Computed values

At the r²SCAN level, a Zn atom (bonded to 4 O; 3.12 Å from the defect) at an O vacancy holding two H (charge 0; as two H on metals; the missing O was bonded to 1 In, 1 Ga and 2 Zn; nearest metals Ga at 1.9 Å, Zn at 2.1 Å, Zn at 3.1 Å, In at 3.3 Å and In at 3.4 Å) in amorphous InGaZnO4 (cooled at 270 K/ps) (remark: such values missed their lab check; a learned potential made the glass; includes a lasting rearrangement of the glass) shows a ⁶⁷Zn NQCC (C_Q) of -26.8 MHz and an EFG asymmetry parameter η of 0.09.
According to PBEsol ΔSCF on r2SCAN+rVV10 geometries, a Ta atom (bonded to 5 F, and to O of the surface) of intact adsorbed TaF5 on amorphous SiO2 with 4.1 OH groups/nm² (coverage 0.69 per nm²) (remark: not checked against measurements; one small patch, and a learned potential made the glass; the surface is metastable, as it has a lower form; less sure for a transition metal in a compound) has a ΔBE(Ta 4f7/2) vs. gas-phase TaF5 (reference Ta bonded to 5 F) of -1.48 eV.